Simulation summary

PBE0-D3(BJ) on r²SCAN+rVV10 geometries run on amorphous As2Se3, reaction As-As + HCl → As-Cl + H-As of one molecule with one As-As bond, at one 2.5 Å bond picked as typical, with the attacked As bonded to 2 Se and 1 As, and the leaving As to 2 Se and 1 As at angles of 89° and 101° to the bond (remark: a learned potential made the glass; the highest of 2 saddles) finished: calculated electronic gap of the cell at k = 0 in the transition state (TS) = 2.33 eV
binary-encounter-Bethe (BEB) theory on G0W0 levels//ωB97X-D3(BJ) run on gaseous InMe, name: methylindium (remark: this method missed its lab check) finished: peak electron-impact TICS = 8.44 Å²